Computed values

| crystal | space group | theory | result |
|---|---|---|---|
| Cu2TlRb2Cl6 | P-1 | r2SCAN+U+rVV10 | n(Rb 4p) per atom summed over filled states 6.0; occupied Rb 4p band center relative to the Fermi level -10.22 eV; n(Tl 6s) per atom summed over filled states 1.6; occupied Tl 6s band center relative to the Fermi level -4.33 eV; n(Tl 6p) per atom summed over filled states 1.0; n(Cu 3d) per atom summed over filled states 9.8 |
| LiCo2Ge | Fm-3m | DFT-r2SCAN | n(Co 3d) per atom summed over filled states 8.1; occupied Co 3d band center relative to the Fermi level -1.51 eV; n(Ge 4s) per atom summed over filled states 1.4; occupied Ge 4s band center relative to the Fermi level -9.68 eV; n(Ge 4p) per atom summed over filled states 3.3; occupied Ge 4p band center relative to the Fermi level -4.04 eV |
| Mg6YLa5 | Cmmm | DFT-r2SCAN | n(La 5d) per atom summed over filled states 2.8; occupied La 5d band center relative to the Fermi level -1.10 eV; n(La 4f) per atom summed over filled states 0.1; occupied La 4f band center relative to the Fermi level -0.61 eV; n(Y 4d) per atom summed over filled states 2.3; occupied Y 4d band center relative to the Fermi level -1.01 eV |
| CrVO4-type InPO4 | Cmcm | DFT-r2SCAN | n(In 5s) per atom summed over filled states 0.5; band center ε_5s − E_VBM of occupied In states -6.28 eV; n(In 5p) per atom summed over filled states 0.7; band center ε_5p − E_VBM of occupied In states -4.74 eV; n(P 3p) per atom summed over filled states 1.0; band center ε_3p − E_VBM of occupied P states -5.16 eV |
| VNa6Br8 | Fm-3m | r2SCAN+U+rVV10 | n(V 3d) per atom summed over filled states 3.6; band center ε_3d − E_VBM of occupied V states -0.62 eV; n(Br 4p) per atom summed over filled states 5.7; band center ε_4p − E_VBM of occupied Br states -2.62 eV |
| hcp elemental rhodium | - | DFT-r2SCAN | n(Rh 4d) per atom summed over filled states 8.1; occupied Rh 4d band center relative to the Fermi level -3.23 eV |
| La3In2Ga2 | C2/m | DFT-r2SCAN | n(In 5p) per atom summed over filled states 2.1; occupied In 5p band center relative to the Fermi level -1.53 eV; n(Ga 4s) per atom summed over filled states 1.0; occupied Ga 4s band center relative to the Fermi level -6.44 eV; n(Ga 4p) per atom summed over filled states 2.2; occupied Ga 4p band center relative to the Fermi level -2.21 eV |
| In2RuMgBa | P4/mmm | DFT-r2SCAN | n(Ba 5p) per atom summed over filled states 5.9; occupied Ba 5p band center relative to the Fermi level -14.40 eV; n(Ru 4d) per atom summed over filled states 7.8; occupied Ru 4d band center relative to the Fermi level -2.05 eV; n(In 5s) per atom summed over filled states 1.4; occupied In 5s band center relative to the Fermi level -5.50 eV |
| Bi3SbS6 | P21/m | r2SCAN+rVV10 | n(Bi 6s) per atom summed over filled states 2.0; band center ε_6s − E_VBM of occupied Bi states -9.96 eV; n(Bi 6p) per atom summed over filled states 2.2; n(Sb 5s) per atom summed over filled states 1.9; band center ε_5s − E_VBM of occupied Sb states -8.16 eV; n(Sb 5p) per atom summed over filled states 2.3 |
| GaPd4Si | Pnma | DFT-r2SCAN | n(Pd 4d) per atom summed over filled states 9.3; occupied Pd 4d band center relative to the Fermi level -3.26 eV; n(Ga 4s) per atom summed over filled states 1.2; occupied Ga 4s band center relative to the Fermi level -6.88 eV; n(Ga 4p) per atom summed over filled states 2.1; occupied Ga 4p band center relative to the Fermi level -3.46 eV |
| V2AgNaO4F4 | P2/c | DFT-r2SCAN | n(Ag 4d) per atom summed over filled states 9.8; band center ε_4d − E_VBM of occupied Ag states -1.30 eV; n(V 3d) per atom summed over filled states 2.8; band center ε_3d − E_VBM of occupied V states -4.27 eV; n(O 2p) per atom summed over filled states 4.7; band center ε_2p − E_VBM of occupied O states -3.39 eV |
| Mn2N (dimanganese nitride) | P42/mnm | DFT-r2SCAN | n(Mn 3d) per atom summed over filled states 5.5; occupied Mn 3d band center relative to the Fermi level -3.19 eV; n(N 2p) per atom summed over filled states 4.4; occupied N 2p band center relative to the Fermi level -5.97 eV |